| formula | symmetry | case | theory | remark | result |
|---|---|---|---|---|---|
| bare WC(0001), ending in W | - | full inhibitor layer of aniline (bound by aniline → C6H6N* + ½ H2), 0.88 nm² cell, 3.4 molecules per nm² | r2SCAN+rVV10 | another form of the layer is likelier | surface work function 2.67 eV |
| NiAl | Pm-3m | free-standing 0.81 nm thick (110) film, 4 atomic layers | r2SCAN | this method missed its lab check on elements' work functions | WF 4.82 eV |
| Au grown pseudomorphically on Os(0001) | - | 3 monolayers | r2SCAN+rVV10 | - | work function (WF) 5.44 eV; min. distance, first deposited layer to substrate osmium atoms 2.89 Å; mean Bader charge per first-layer atom -0.08 e; absolute value of the Hirshfeld-projected spin moment per atom, top layer 0.00 Bohr magnetons; surface-layer d-band centre with respect to the Fermi level -3.82 eV |
| CH3 overlayer on the Al-terminated (110) face of γ-TiAl | - | 1.37 nm² cell | rev-vdW-DF2 | the surface itself rearranges | work function of the adsorbate-covered surface at 10.2 per nm² 4.54 eV; Bader net charge per adsorbed species (mean) at 10.2/nm² -0.78 e |
| adsorbed layer of F atoms on Si-terminated tetragonal WSi2(112) | - | 1.24 nm² cell | rev-vdW-DF2 | - | work function of the adsorbate-covered surface at 0.8 per nm² 4.84 eV; Bader net charge per adsorbed species (mean) at 0.8/nm² -0.87 e; work function of the adsorbate-covered surface at 2.4 per nm² 5.32 eV; Bader net charge per adsorbed species (mean) at 2.4/nm² -0.86 e; work function of the adsorbate-covered surface at 4.8 per nm² 6.13 eV; Bader net charge per adsorbed species (mean) at 4.8/nm² -0.86 e |
| single K atom on freestanding pristine monolayer 1H-NbS2 | - | where it lands, in a periodic sheet of 48 atoms | rev-vdW-DF2 | - | work function on the adatom side of the sheet 4.73 eV |
| N-covered CoSi(100) surface with Co/Si termination (atomic N adlayer) | - | 1.17 nm² cell | rev-vdW-DF2 | - | work function of the adsorbate-covered surface at 0.9 per nm² 4.89 eV; Bader net charge per adsorbed species (mean) at 0.9/nm² -1.89 e; work function of the adsorbate-covered surface at 3.4 per nm² 5.11 eV; Bader net charge per adsorbed species (mean) at 3.4/nm² -1.87 e |
| Nb grown pseudomorphically on Al(100) | - | 2 monolayers | r2SCAN+rVV10 | - | work function (WF) 4.73 eV; min. distance, first deposited layer to substrate aluminum atoms 2.87 Å; absolute value of the Hirshfeld-projected spin moment per atom, top layer 0.00 Bohr magnetons; surface-layer d-band centre with respect to the Fermi level 0.86 eV |